1. orthorhombic ordered Sn0.5Ge0.5O2 (Pmn2_1, no. 31), v_Sn×, 24-atom cell: PBEsol mean outward shift of the defect site's first shell of neighbours 0.035 Å, largest shift of a host atom 0.371 Å
2. monoclinic Zn2SiGeN4 (P2_1, no. 4): PBE energy of formation -0.38 eV/atom
3. TiBrCl (P4/nmm), (101) surface, 10.8 Å film: LDA largest spin moment on one atom 1.441 μB
4. hexagonal NbMoN2 (P-6m2, no. 187): PBE+D2 (remark: doubtful: it includes the strain energy of another functional's geometry) energy of formation -0.75 eV/atom